Computed values

r2SCAN predicts that P42/nmc-phase HfO2 whose cation sites are 18.8% Sc and whose O sites are 4.69% vacant, the vacancies compensating the dopant (zero stress, one Hf26Sc6O61 special quasirandom structure (SQS)) (remark: the same calculation in r2SCAN+rVV10 missed its lab check; the tetragonal cell is distorted, and is tetragonal only on average; nearer to cubic than to tetragonal) has an εr^S (static, mean) of 24.4, a lowest principal static κ at fixed strain of 22.2, an intermediate principal clamped static permittivity ε^S of 24.1 and a highest principal static relative permittivity at constant strain of 26.8.
PBEsol predicts that LaScO3 with the perovskite structure ((001)-oriented film under +1% biaxial strain, space group P21/m, pseudocubic axes with a ≤ b, single domain, 0 K, constant strain) (remark: not checked against measurements) has a mean zero-frequency dielectric permittivity ε(0) of 33.3, an out-of-plane static dielectric constant of 30.1, a static k-value in the a direction of 34.1, a static dielectric constant along b of 35.7 and a static permittivity εc of 30.1.
LDA predicts that carbon-doped ZrO2, monoclinic P21/c polymorph, 12.5% cation-site doping (zero stress, one Zr28C4O64 special quasirandom structure (SQS)) has an εr^S (static, mean) of 16.5, a lowest principal static κ at fixed strain of 15.6, an intermediate principal clamped static permittivity ε^S of 16.3 and a highest principal static relative permittivity at constant strain of 17.6.
r2SCAN+rVV10 gives P42/nmc-phase ZrO2 whose cation sites are 6.25% Y and whose O sites are 1.56% vacant, the vacancies compensating the dopant (lattice-matched to the polar phase's (111) plane under -3% biaxial strain, own minimum-energy orientation, cation disorder from a single Zr30Y2O63 SQS) (remark: this method missed its lab check; the tetragonal cell is distorted, and is tetragonal only on average) an εr^S (static, mean) of 40.1, a static permittivity normal to the film at fixed strain, with its fourfold axis at about 55° to the film's normal of 54.9, a lowest principal static κ at fixed strain of 19.5, an intermediate principal clamped static permittivity ε^S of 30.8 and a highest principal static relative permittivity at constant strain of 70.1.
r2SCAN+rVV10 with PBEsol's Born charges and ε∞ predicts that SrTiO3 with the perovskite structure ((001) film clamped to the lattice of CaRuO3, space group I4cm, pseudocubic axes a ≤ b, single domain at 0 K and fixed strain) (remark: this method missed its lab check; the cell is polar, so this may be a frozen ferroelectric's response; omits the quantum motion that keeps real SrTiO3 non-polar) has a mean zero-frequency dielectric permittivity ε(0) of 86.0, an out-of-plane static dielectric constant of 55.0, a static k-value in the a direction of 101, a static dielectric constant along b of 101 and a static permittivity εc of 55.0.
r2SCAN+rVV10 gives polar orthorhombic (Pca21) ZrO2 with La on 6.25% of the cation sites and compensating vacancies on 1.56% of the O sites ((001) film at +3% biaxial strain, one quasi-random Zr30La2O63 cell) (remark: not checked against measurements) an εr^S (static, mean) of 30.6, a static relative permittivity εr along the film normal at constant strain of 32.9, a tr(ε∞)/3 of 4.97, a static dielectric constant for E ∥ a (long axis), clamped cell of 23.2, an ε22^S (static) of 35.7 and a static relative permittivity εr along the polar c-axis at constant strain of 32.9.
LDA predicts that RP Ca3Ti2O7 ((001) film at -2% biaxial strain, space group Cmc21, the ideal Ruddlesden-Popper cell's axes a ≤ b, single domain at 0 K and fixed strain) (remark: the same calculation in r2SCAN+rVV10 missed its lab check; the cell is polar, so this may be a frozen ferroelectric's response) has a mean zero-frequency dielectric permittivity ε(0) of 53.2, an out-of-plane static dielectric constant of 27.9, a static k-value in the a direction of 65.8, a static dielectric constant along b of 65.8 and a static permittivity εc of 27.9.
PBEsol gives Hf0.5Zr0.5O2, polar orthorhombic Pca21 structure, O sublattice 3.12% vacant with no charge compensation ((111) film, εxx = εyy = -2%, single SQS cell (Hf16Zr16O62)) (remark: not checked against measurements) an εr^S (static, mean) of 23.0, a static relative permittivity εr along the film normal at constant strain of 24.3, a tr(ε∞)/3 of 5.82, a static dielectric constant for E ∥ a (long axis), clamped cell of 20.5, an ε22^S (static) of 24.8 and a static relative permittivity εr along the polar c-axis at constant strain of 23.7.
r2SCAN predicts that polar orthorhombic ZrO2 (space group 29) with a cation-site Sn fraction of 6.25% (zero stress, one Zr30Sn2O64 special quasirandom structure (SQS)) has an εr^S (static, mean) of 26.0, a static dielectric constant for E ∥ a (long axis), clamped cell of 21.1, an ε22^S (static) of 27.7 and a static relative permittivity εr along the polar c-axis at constant strain of 29.0.
PBEsol gives perovskite SrTiO3 with 1 Zn for Ti and 1 O vacancy in 8 formula units (lowest arrangement found, stress-free, space group P1, pseudocubic axes a ≤ b ≤ c, single domain at 0 K and fixed strain) (remark: the same calculation in r2SCAN+rVV10 missed its lab check; a very soft mode makes the permittivity uncertain along one axis; functionals disagree over twofold along one direction; the cell is polar, so this may be a frozen ferroelectric's response; omits the quantum motion that keeps real SrTiO3 non-polar) a mean zero-frequency dielectric permittivity ε(0) of 560, a static k-value in the a direction of 254, a static dielectric constant along b of 200 and a static permittivity εc of 1230.
HSE06 gives monoclinic (P21/c) HfO2 with Al on 3.12% of the cation sites and F on 1.56% of the anion sites (stress-free, one quasi-random Hf31AlO63F cell) an εr^S (static, mean) of 16.8, a lowest principal static κ at fixed strain of 14.2, an intermediate principal clamped static permittivity ε^S of 17.4 and a highest principal static relative permittivity at constant strain of 18.7.
r2SCAN+rVV10 with PBEsol's Born charges and ε∞ gives r-TiO2 (rutile phase) ((110) film at -2% biaxial strain, space group Imma, the ideal rutile cell's axes a ≤ b, single domain at 0 K and fixed strain) (remark: this method missed its lab check; undoped rutile TiO2 comes out much too soft) a mean zero-frequency dielectric permittivity ε(0) of 106, an out-of-plane static dielectric constant of 122, a static k-value in the a direction of 91.0, a static dielectric constant along b of 91.0 and a static permittivity εc of 137.
PBEsol predicts that Ge:Hf0.5Zr0.5O2, tetragonal P42/nmc, 3.12% cation-site substitution with 3.12% O-site vacancies that are not charge-compensated (zero stress, one Zr16Hf15GeO62 special quasirandom structure (SQS)) (remark: the same calculation in r2SCAN+rVV10 missed its lab check; linear only in small fields; functionals disagree widely) has an εr^S (static, mean) of 94.3, a lowest principal static κ at fixed strain of 20.5, an intermediate principal clamped static permittivity ε^S of 80.2 and a highest principal static relative permittivity at constant strain of 182.1.
PBEsol gives tetragonal (P42/nmc) HfO2 with Al on 12.5% of the cation sites and compensating vacancies on 3.12% of the O sites (clamped to the polar phase's (001) plane at +2% biaxial strain, in its own lowest orientation, one quasi-random Hf28Al4O62 cell) (remark: the same calculation in r2SCAN+rVV10 missed its lab check; the tetragonal cell is distorted, and is tetragonal only on average) an εr^S (static, mean) of 27.6, a zero-frequency out-of-plane permittivity, strain-clamped, with in-plane fourfold axis of 29.0, a lowest principal static κ at fixed strain of 19.4, an intermediate principal clamped static permittivity ε^S of 27.3 and a highest principal static relative permittivity at constant strain of 36.2.
r2SCAN+rVV10 predicts that HfO2 in the tetragonal P42/nmc phase with 6.25% scandium and 6.25% tantalum substitution on the cation sublattice (zero stress, one Hf28Sc2Ta2O64 special quasirandom structure (SQS)) (remark: this method missed its lab check; the cell is held, and may deform if free; functionals disagree widely) has an εr^S (static, mean) of 74.6, a lowest principal static κ at fixed strain of 17.8, an intermediate principal clamped static permittivity ε^S of 87.0 and a highest principal static relative permittivity at constant strain of 119.0.
r2SCAN predicts that Hf0.5Zr0.5O2 in the tetragonal P42/nmc phase with 12.5% indium and 12.5% tantalum substitution on the cation sublattice (zero stress, one Hf12Zr12In4Ta4O64 special quasirandom structure (SQS)) (remark: the same calculation in r2SCAN+rVV10 missed its lab check; the tetragonal cell is distorted, and is tetragonal only on average; linear only in small fields) has an εr^S (static, mean) of 54.4, a lowest principal static κ at fixed strain of 18.4, an intermediate principal clamped static permittivity ε^S of 48.4 and a highest principal static relative permittivity at constant strain of 96.3.
LDA predicts that polar orthorhombic ZrO2 (space group 29) with cation-site Sr at 3.12% and compensating O vacancies on 1.56% of the O sublattice ((111) film, εxx = εyy = +3%, single SQS cell (Zr31SrO63)) (remark: not checked against measurements) has an εr^S (static, mean) of 34.1, a static relative permittivity εr along the film normal at constant strain of 37.1, a tr(ε∞)/3 of 5.41, a static dielectric constant for E ∥ a (long axis), clamped cell of 23.7, an ε22^S (static) of 33.4 and a static relative permittivity εr along the polar c-axis at constant strain of 45.3.
r2SCAN predicts that tetragonal (P42/nmc) ZrO2 co-doped with Y on 6.25% and Gd on 6.25% of the cation sites, with compensating vacancies on 3.12% of the O sites (zero stress, one Zr28Y2Gd2O62 special quasirandom structure (SQS)) (remark: the same calculation in r2SCAN+rVV10 missed its lab check; the tetragonal cell is distorted, and is tetragonal only on average) has an εr^S (static, mean) of 35.2, a lowest principal static κ at fixed strain of 29.3, an intermediate principal clamped static permittivity ε^S of 35.1 and a highest principal static relative permittivity at constant strain of 41.3.
r2SCAN predicts that monoclinic (P21/c) Hf0.5Zr0.5O2 with Gd on 6.25% of the cation sites and compensating vacancies on 1.56% of the O sites (clamped to the polar phase's (111) plane at +2% biaxial strain, in its own lowest orientation, one quasi-random Hf15Zr15Gd2O63 cell) (remark: not checked against measurements) has an εr^S (static, mean) of 19.7, a zero-frequency out-of-plane permittivity, strain-clamped, with long axis roughly 55° and twofold axis roughly 55° from the film normal and the normal in the obtuse monoclinic angle of 20.3, a tr(ε∞)/3 of 4.77, a lowest principal static κ at fixed strain of 16.7, an intermediate principal clamped static permittivity ε^S of 21.0 and a highest principal static relative permittivity at constant strain of 21.5.
LDA gives polar orthorhombic HfO2 (space group 29) with cation-site Be at 3.12% and compensating O vacancies on 1.56% of the O sublattice ((001) film, εxx = εyy = 0%, single SQS cell (Hf31BeO63)) (remark: not checked against measurements) an εr^S (static, mean) of 21.2, a static relative permittivity εr along the film normal at constant strain of 21.8, a tr(ε∞)/3 of 5.07, a static dielectric constant for E ∥ a (long axis), clamped cell of 18.8, an ε22^S (static) of 23.2 and a static relative permittivity εr along the polar c-axis at constant strain of 21.8.
PBEsol predicts that monoclinic (P21/c) HfO2 with Sc on 6.25% of the cation sites and compensating vacancies on 1.56% of the O sites (clamped to the polar phase's (001) plane at +1% biaxial strain, in its own lowest orientation, one quasi-random Hf30Sc2O63 cell) (remark: not checked against measurements) has an εr^S (static, mean) of 18.7, a zero-frequency out-of-plane permittivity, strain-clamped, with the long axis along the film normal and an in-plane twofold axis of 15.7, a tr(ε∞)/3 of 4.93, a lowest principal static κ at fixed strain of 15.4, an intermediate principal clamped static permittivity ε^S of 20.1 and a highest principal static relative permittivity at constant strain of 20.5.
r2SCAN+rVV10 gives monoclinic Hf0.5Zr0.5O2 (P21/c) (lattice-matched to the polar phase's (001) plane under 0% biaxial strain, own minimum-energy orientation, cation disorder from a single Hf16Zr16O64 SQS) (remark: not checked against measurements) an εr^S (static, mean) of 18.5, a zero-frequency out-of-plane permittivity, strain-clamped, with the long axis along the film normal and an in-plane twofold axis of 15.4, a tr(ε∞)/3 of 4.76, a lowest principal static κ at fixed strain of 15.1, an intermediate principal clamped static permittivity ε^S of 19.8 and a highest principal static relative permittivity at constant strain of 20.7.
HSE06 gives polar orthorhombic HfO2 (space group 29) with cation-site Cd at 3.12% and compensating O vacancies on 1.56% of the O sublattice (zero stress, one Hf31CdO63 special quasirandom structure (SQS)) an εr^S (static, mean) of 20.7, a static dielectric constant for E ∥ a (long axis), clamped cell of 18.4, an ε22^S (static) of 21.9 and a static relative permittivity εr along the polar c-axis at constant strain of 21.7.
LDA gives the 8-formula-unit SrTiO3 perovskite supercell with 1 Ge substituted for Ti (sp. gr. R-3, zero-stress lattice held fixed, one domain at 0 K, pseudocubic a, b, c from shortest to longest) (remark: the same calculation in r2SCAN+rVV10 missed its lab check; functionals disagree over twofold along one direction; functionals disagree on whether it's polar; its symmetry isn't settled; omits the quantum motion that keeps real SrTiO3 non-polar) a mean zero-frequency dielectric permittivity ε(0) of 251, a static k-value in the a direction of 251, a static dielectric constant along b of 251 and a static permittivity εc of 251.
LDA gives a (001)-oriented TiO2/SnO2 superlattice in the rutile structure (repeated bilayer of 2 and 2 cation planes, free of stress, P-421m structure, ideal rutile basis ordered so that a ≤ b, constant-strain monodomain values at 0 K) (remark: the same calculation in r2SCAN+rVV10 missed its lab check; undoped rutile TiO2 comes out much too soft) a mean zero-frequency dielectric permittivity ε(0) of 55.4, an ε⊥(ω = 0) normal to the layers of 24.8, a static k-value in the a direction of 70.8, a static dielectric constant along b of 70.8 and a static permittivity εc of 24.8.
HSE06 predicts that polar orthorhombic Hf0.5Zr0.5O2 whose cation sites are 12.5% Y and 6.25% Ce, with 3.12% of the O sites vacant to compensate (zero stress, one Hf13Zr13Y4Ce2O62 special quasirandom structure (SQS)) (remark: the polar phase is strongly distorted; a more distorted form of the stress-free polar phase is lower) has an εr^S (static, mean) of 27.7, a static dielectric constant for E ∥ a (long axis), clamped cell of 22.6, an ε22^S (static) of 27.0 and a static relative permittivity εr along the polar c-axis at constant strain of 33.3.
LDA gives polar orthorhombic HfO2 (space group 29) with cation-site Al at 6.25% and compensating O vacancies on 1.56% of the O sublattice ((001) film, εxx = εyy = +1%, single SQS cell (Hf30Al2O63)) (remark: not checked against measurements) an εr^S (static, mean) of 24.0, a static relative permittivity εr along the film normal at constant strain of 26.8, a tr(ε∞)/3 of 5.04, a static dielectric constant for E ∥ a (long axis), clamped cell of 20.1, an ε22^S (static) of 25.0 and a static relative permittivity εr along the polar c-axis at constant strain of 26.8.
LDA predicts that the P21/c monoclinic phase of ZrO2 with Sc dopants on 6.25% of cation sites and Nb co-dopants on 6.25% (zero stress, one Zr28Sc2Nb2O64 special quasirandom structure (SQS)) has an εr^S (static, mean) of 20.2, a lowest principal static κ at fixed strain of 16.3, an intermediate principal clamped static permittivity ε^S of 21.2 and a highest principal static relative permittivity at constant strain of 23.1.
HSE06 gives P21/c HfO2 with 12.5% of the cations replaced by Yb, charge-balanced by O vacancies at 3.12% site concentration (zero stress, one Hf28Yb4O62 special quasirandom structure (SQS)) an εr^S (static, mean) of 16.3, a lowest principal static κ at fixed strain of 14.1, an intermediate principal clamped static permittivity ε^S of 16.7 and a highest principal static relative permittivity at constant strain of 18.1.
r2SCAN predicts that monoclinic (P21/c) HfO2 with Cr on 6.25% of the cation sites and compensating vacancies on 1.56% of the O sites (stress-free, one quasi-random Hf30Cr2O63 cell) has an εr^S (static, mean) of 17.5, a lowest principal static κ at fixed strain of 14.7, an intermediate principal clamped static permittivity ε^S of 17.9 and a highest principal static relative permittivity at constant strain of 19.7.
r2SCAN+rVV10 with PBEsol's Born charges and ε∞ gives CaZrO3 with the perovskite structure ((110)-oriented film under 0% biaxial strain, space group P-1, pseudocubic axes with a ≤ b, single domain, 0 K, constant strain) (remark: not checked against measurements) a mean zero-frequency dielectric permittivity ε(0) of 38.5, an out-of-plane static dielectric constant of 44.1, a static k-value in the a direction of 56.4, a static dielectric constant along b of 29.8 and a static permittivity εc of 29.3.
PBEsol gives t-ZrO2 (P42/nmc) (pinned to the (111) surface mesh of the polar phase at +1% biaxial strain, own lowest-energy film orientation) (remark: the same calculation in r2SCAN+rVV10 missed its lab check) an εr^S (static, mean) of 56.5, a static permittivity normal to the film at fixed strain, with its fourfold axis at about 55° to the film's normal of 42.4, a lowest principal static κ at fixed strain of 19.0, an intermediate principal clamped static permittivity ε^S of 57.3 and a highest principal static relative permittivity at constant strain of 93.1.